Calculated properties

## BiAlTaO6 (P312)
r2SCAN results
free-carrier plasma energy without interband screening: 2.55 eV
unscreened plasma energy (minimum over polarisation directions): 2.39 eV
lowest plasmon excitation energy: 1.02 eV
interband absorption edge: 1.07 eV
transparency bandwidth above the plasmon resonance: 0.05 eV
solar absorptance at zero transmittance: 77 %

## La5RhSn2 (Pbam)
r2SCAN results
free-carrier plasma energy without interband screening: 1.85 eV
unscreened plasma energy (minimum over polarisation directions): 1.48 eV
lowest plasmon excitation energy: 11.85 eV
solar absorptance at zero transmittance: 49 %
visible light transmission (VLT) through a 10 nm film: 30 %
width of the energy range where the principal components of Re ε differ in sign: 0.00 eV

## LaIn6Sn (Cmmm)
r2SCAN results
free-carrier plasma energy without interband screening: 5.97 eV
unscreened plasma energy (minimum over polarisation directions): 5.84 eV
lowest plasmon excitation energy: 11.65 eV
plasmonic quality factor −ε1/ε2 at 633 nm: 1.3
solar absorptance at zero transmittance: 20 %
visible light transmission (VLT) through a 10 nm film: 19 %

## Y₄RuGe₈ (Pmm2)
r2SCAN results
free-carrier plasma energy without interband screening: 3.63 eV
unscreened plasma energy (minimum over polarisation directions): 1.68 eV
lowest plasmon excitation energy: 16.05 eV
plasmonic quality factor −ε1/ε2 at 633 nm: 0.03
solar absorptance at zero transmittance: 43 %
visible light transmission (VLT) through a 10 nm film: 32 %